formula, system, method, remark, electric quadrupole coupling constant C_Q of the O-17 nucleus [MHz]
a-InGaZnO4 cooled at a rate of 270 × 10¹² K/s, "O atom (bonded to 2 In and 1 Zn at 1.95 to 2.13 Å), melt-quench model no. 5, without defects", HSE06 on r²SCAN geometries, such values missed their lab check; a learned potential made the glass, 5.54